Calculated properties

| formula | symmetry | functional | result |
|---|---|---|---|
| cesium sodium silver arsenide Cs3NaAg2As2 | Pm | r²SCAN+rVV10 | electron mass (along b) 0.30 m_e; electron mass (at 14° from [10−1]) 0.51 m_e; electron mass (at 14° from [101]) 0.73 m_e |
| La3AlSn2 intermetallic | Pnma | r²SCAN | theoretical band gap with spin-orbit coupling 0.00 eV |